r2SCAN+rVV10 run on otherwise H-saturated Si(110), reaction Ge2H6(g) → GeH3* + GeH3* (dissociative adsorption) at two top atoms that surface each other across a trough (bare Si and bare Si), 1.25 nm² cell finished: length of the new Ge-Si bond in the product (shorter of two) = 2.39 Å, length of the new Ge-Si bond in the product (longer of two) = 2.39 Å